DFT results

According to RPBE//rev-vdW-DF2, NO on Ru(0001) in the presence of preadsorbed acac (2.5 ligands/nm²) (1.59 nm² cell, acac: acetylacetonate) (remark: the same calculation in rev-vdW-DF2 missed its lab check on clean surfaces) has a binding energy to the surface (negative if bound) of -1.90 eV.